Computed values

Mg2GeSi [No. 38]
functional: PBEsol
remark: without LO-TO splitting
highest-frequency Γ mode without LO–TO splitting: 330 1/cm

CaAl2C2 [No. 164]
functional: LDA
V/N: 12.5 Å³/atom